Computed values

NbMo3WAl in Cm, #8 by r2SCAN-L (remark: doubtful: it includes the strain energy of another functional's geometry) -> enthalpy of mixing ΔH_mix from the C2/m end members Mo4WAl and Nb4WAl -4.521 meV atom⁻¹